Simulation summary

| Formula | Symmetry | Theory | Result |
|---|---|---|---|
| Rb2GeS3 | C2/m | r2SCAN meta-GGA | electronic permittivity by r2SCAN 3.47 |
| RbCrO2 | R-3m | GGA-PBE | formation energy -1.63 eV/atom |